DFT results

Q: What does rev-vdW-DF2 give for H atom adsorbed on Mo(110) at a N(CH3)2 precoverage of 4.5 nm⁻² (surface cell area 1.12 nm²)?
A: The minimum adsorbate–surface H–Mo distance is 1.91 Å.

Task: estimate the rev-vdW-DF2 result for (CH3)3CNH adsorbed on Mo/N-terminated β-Mo2N(001).
Answer: minimum adsorbate–surface H–Mo distance 2.16 Å, minimum adsorbate–surface N–Mo distance 2.22 Å, maximum C–C bond distance in the adsorbate 1.54 Å and C–N bond distance in the adsorbate 1.50 Å